Task: estimate the PBEsol result for a (001) film of ScSe2 (about 10 Å thick).
Answer: ionization energy 5.16 eV

Task: estimate the LDA result for a (100)-oriented surface of Rb₂NiSb₂ (Cmcm, orthorhombic) (7.3 Å thick film).
Answer: ionization energy 2.53 eV

Q: What does PBEsol give for the (11-20) surface of CrAlF6 (R-3) (5.0 Å film)?
A: The ionization energy is 7.48 eV.

Q: What does r2SCAN+rVV10 give for a (010)-oriented surface of Mn₂HfWO₈ (Cmmm, orthorhombic) (3.5 Å thick film) (remark: not the ground state)?
A: The ionization energy is 7.38 eV.